{"compound": "NaSbSSe", "space_group": "R3m", "method": "PET-OMAD-S+D3(BJ) (machine-learned potential)", "formation energy [eV atom⁻¹]": -0.71}
{"compound": "CdSiO3", "space_group": "R32", "method": "GGA-PBEsol", "formation energy [eV atom⁻¹]": -1.92, "expt.": "CdSiO3 (phase not stated): formation enthalpy -283.9 kcal/mol, or -2.462 eV/atom (298 K)"}
{"compound": "S2Se6Sn3Zr", "space_group": "P3m1", "method": "PBE+D3(BJ)", "formation energy [eV atom⁻¹]": -0.66}
{"compound": "AlAsInSb", "space_group": "R3m", "method": "PBE+D3", "formation energy [eV atom⁻¹]": -0.18}
{"compound": "MoSn3S8", "space_group": "R-3m", "method": "r²SCAN", "formation energy [eV atom⁻¹]": -0.46}
{"compound": "CGe4Si4Sn", "space_group": "R3m", "method": "r²SCAN", "formation energy [eV atom⁻¹]": 0.30}
{"compound": "Ni3Sn", "space_group": "Fm-3m", "method": "LAK", "remark": "doubtful: it includes the strain energy of another functional's geometry", "formation energy [eV atom⁻¹]": 0.03, "expt.": "Ni3Sn (MgCd3 type, P63/mmc): formation enthalpy -24.6 kcal/mol (298 K)"}
{"compound": "CdGe2MgO4", "space_group": "R3m", "method": "vdW-DF-C09", "remark": "doubtful: it includes the strain energy of another functional's geometry", "formation energy [eV atom⁻¹]": -1.53}
{"compound": "GeHgSTe", "space_group": "P4/mmm", "method": "GGA-PBEsol", "formation energy [eV atom⁻¹]": -0.04}
{"compound": "LiCuS", "space_group": "P-42m", "method": "GGA-PBE", "formation energy [eV atom⁻¹]": -0.72}
{"compound": "SnFeGe", "space_group": "Ima2", "system": "spins ferromagnetic", "method": "GGA-PBE", "formation energy [eV atom⁻¹]": 0.02}
{"compound": "WHfCN", "space_group": "R3m", "method": "MACE-MPA-0 (machine-learned potential)", "formation energy [eV atom⁻¹]": -0.79}
{"compound": "NbY", "space_group": "P-6m2", "method": "GGA-PBE", "formation energy [eV atom⁻¹]": 0.48}
{"compound": "Mo3N4Zr", "space_group": "P-3m1", "method": "GGA-PBEsol", "formation energy [eV atom⁻¹]": -0.84}
{"compound": "GeTe", "space_group": "P63mc", "method": "DFT-LDA", "formation energy [eV atom⁻¹]": 0.11, "expt.": "GeTe (R3m): formation enthalpy -32.64 kJ/mol (298 K)"}
{"compound": "Al3Cu2O8Sc", "space_group": "R-3m", "method": "GGA-PBEsol", "formation energy [eV atom⁻¹]": -2.40}
{"compound": "orthorhombic GeMgN2", "method": "vdW-DF-cx", "formation energy [eV atom⁻¹]": -0.80}
{"compound": "BrCsGeI2", "space_group": "C2", "method": "PET-OMat-S (machine-learned potential)", "formation energy [eV atom⁻¹]": -1.00}
{"compound": "CuFeOS", "space_group": "Pm", "method": "BLYP", "remark": "doubtful: it includes the strain energy of another functional's geometry", "formation energy [eV atom⁻¹]": -0.55}
{"compound": "PbSnO3", "space_group": "P4mm", "method": "DFT-LDA", "formation energy [eV atom⁻¹]": -1.70}
{"compound": "O6Sn2TiZr", "space_group": "P4/mmm", "method": "SCAN", "remark": "doubtful: it includes the strain energy of another functional's geometry", "formation energy [eV atom⁻¹]": -2.46}
{"compound": "Al2LuO6Y", "space_group": "P4/mmm", "method": "PW91", "remark": "doubtful: it includes the strain energy of another functional's geometry", "formation energy [eV atom⁻¹]": -3.28}
{"compound": "Co3GaGeMn3", "space_group": "P4mm", "method": "optB86b-vdW", "formation energy [eV atom⁻¹]": -0.07}
{"compound": "MgPb5Se3Te3", "space_group": "P3m1", "method": "PET-OMat-S (machine-learned potential)", "formation energy [eV atom⁻¹]": -0.44}